Simulation summary

r²SCAN+rVV10 run on orthorhombic Zn₂BeO₃ (Cmc2₁), temperature: 300 finished: lattice thermal conductivity along the most conductive direction at 300 K (BTE, r2SCAN) = 22.21 W m⁻¹ K⁻¹, direction-averaged phonon thermal conductivity of the isotopically pure crystal at 300 K from the Boltzmann transport equation with r2SCAN = 21.94 W m⁻¹ K⁻¹, four-phonon scattering rate of heat-carrying phonons normalized to their total rate at 300 K (Boltzmann equation, r2SCAN functional) = 5.4 %, MFP below which phonons contribute 50% of κ_lat at 300 K (r²SCAN, BTE) = 152.9 nm, lattice thermal conductivity κ_a at 300 K from r2SCAN BTE calculations = 18.49 W m⁻¹ K⁻¹, b-axis κ_l at T = 300 K obtained by solving the BTE with the r²SCAN functional = 21.08 W m⁻¹ K⁻¹
r²SCAN+rVV10 run on tetragonal CsZn₄P₃ (P4/mmm) finished: lattice thermal conductivity along the most conductive direction at 300 K (BTE, r2SCAN) = 3.01 W m⁻¹ K⁻¹
r2SCAN run on tetragonal CaTi₄O₉ (P4/n) finished: lattice thermal conductivity along the most conductive direction at 300 K (BTE, r2SCAN) = 6.11 W m⁻¹ K⁻¹
r²SCAN+rVV10 run on Ca4Ta2O9 (P-3c1) finished: lattice thermal conductivity along the most conductive direction at 300 K (BTE, r2SCAN) = 5.60 W m⁻¹ K⁻¹